compound & symmetry & case & theory & remark & conduction-band effective mass [m_0] & experimental value \\
\hline
K2NiF4-type Ca2SiO4 & I4/mmm & +2% biaxial strain in the (110) plane, other dimensions held & PBEsol & - & 0.63 & - \\
In1 N4 Sc3 & P$\bar{4}$3m & (111) plane strained biaxially by -1% & PBE & - & 0.32 & - \\
Cd2 S2 Se1 Zn1 & P3m1 & (0001) plane strained biaxially by +1.5% & PBE & - & 0.11 & - \\
InSe & - & sheet, +0.75% biaxial strain in its plane & PBEsol & - & 0.17 & - \\
Cl9 K3 Sb2 & P321 & - & r2SCAN & - & 0.94 & - \\
In1 N4 Sc2 Y1 & R3m & - & PBEsol & - & 0.40 & - \\
Cr1 O3 & Ama2 & +1.6% equibiaxial strain in (010), other strain components zero & LDA & doubtful & 7.56 & - \\
chalcostibite CuSbS$_2$ & - & +1.6% equibiaxial strain in (001), other strain components zero & PBE+D3(BJ) & - & 0.43 & - \\
O6 Pb2 Ti1 Zr1 & I4/m & - & mBJ & doubtful & 0.98 & - \\
Se2 Te1 & P4$_3$2$_1$2 & - & PBEsol & - & 0.22 & - \\
O4 Ti1 Zr1 & P$\bar{4}$m2 & - & RPBE & doubtful & 1.05 & - \\
AlB7N8 & P-6m2 & at 3 GPa & optB88-vdW & - & 0.54 & - \\
Mo2 S1 Te7 W2 & Pm & +2% [100] uniaxial strain & LDA & - & 0.65 & - \\
Al2 Ga4 P5 Sb1 & Cm & - & PBEsol & doubtful & 0.36 & - \\
Cs2TiGe3O9 & P63/m & +0.75% biaxial strain in the (0001) plane & PBE & - & 0.92 & - \\
CaSO4 & F-43m & +2% uniaxial strain along [111], other dimensions held & PBEsol+D3(BJ) & - & 0.52 & - \\
Ge1 N8 Si3 Sn2 & Pm & (001) plane strained biaxially by +0.75% & PBEsol & - & 0.31 & - \\
GeSi4 & C2/m & +3% uniaxial strain along [010], other dimensions held & LDA & - & 0.30 & - \\
C8 Ge1 Si7 & P3m1 & [0001] axis strained by +2%, remaining dimensions unchanged & rVV10 & doubtful: the result may have an error that comes from the set-up or the analysis & 0.37 & - \\
InAlO3 & Imma & - & WC & - & 0.28 & - \\
Ca2 O6 Sn1 Ti1 & P4/mmm & under 12 GPa & PBE & doubtful & 0.63 & - \\
Ge1 Mg1 O3 & I4/mcm & - & LDA & - & 0.30 & - \\
4H-SiC & P6$_3$mc & - & PBE & - & 0.36 & electron mass 0.36 m_e (4H, 300 K) \\
Ge2 Hf1 O8 Zr1 & C222 & - & PBE & - & 0.56 & - \\